amorphous HfO2 with 6.7 OH per nm², (cyclopentadienyl)tris(dimethylamido)hafnium adsorbed on a full inhibitor layer of 1,2,4-triazole (bound by triazole + OH* → C2H2N3* + H2O; 4.2 per nm²), 1.19 nm² cell by HSE06-D3(BJ)//r2SCAN+rVV10 (remark: not checked against measurements; one patch of a glass that a learned potential made) -> molecular adsorption energy, E(surface + molecule) − E(surface) − E(molecule) -0.96 eV